Simulation summary

compound  case  theory  remark  result
bilayer of α-In2Se3-type Ga2Se3 (fourfold side up) on α-In2Se3-type Ga2Se3 (fourfold side down) sliding from AbBcA BcAaB to AbBcA CaBbC stacking  stacking sequence read from the bottom up, capital letters denote anions  rev-vdW-DF2  not checked against measurements; sensitive to the choice of valence shells; a change to the β form may be easier than sliding  sliding barrier (out of AbBcA BcAaB stacking) 27.34 meV per unit cell; sliding barrier per area (out of AbBcA BcAaB stacking) 2.177 meV/Å²; sliding barrier (out of AbBcA CaBbC stacking) 10.66 meV per unit cell
monolayer α-In2Se3 (tetrahedral side up) sliding over monolayer α-In2Se3 (tetrahedral side down) from the AbBcA BaCcB to the AbBcA CbAaC configuration  under +2% biaxial strain, stacking listed bottom to top, anions in uppercase  DFT (LDA)  not checked against measurements; a change to the β form may be easier than sliding  interlayer sliding barrier 29.27 meV per unit cell; barrier height per unit area along the sliding path 2.049 meV/Å²
2L H-MoTe2 (parallel, AbA BcB → AbA CaC sliding)  compressive normal stress of 4 GPa across the layers, letters run bottom to top, capital letters denote anions  optB86b-vdW  not checked against measurements; sensitive to the choice of valence shells  interlayer sliding barrier 59.71 meV per unit cell; barrier height per unit area along the sliding path 5.570 meV/Å²; maximum shear stress along the interlayer sliding path 1377 MPa
parallel bilayer of GaSe-type AlS on H-MoTe2 sliding from AbA BccB to AbA CaaC stacking  bottom-up stacking notation, uppercase anions, strained into a commensurate 1×1 cell  r2SCAN+rVV10  not checked against measurements  sliding barrier (out of AbA BccB stacking) 16.60 meV per unit cell; sliding barrier per area (out of AbA BccB stacking) 1.524 meV/Å²; sliding barrier (out of AbA CaaC stacking) 8.73 meV per unit cell; peak interlayer shear stress (out of AbA BccB stacking) 343 MPa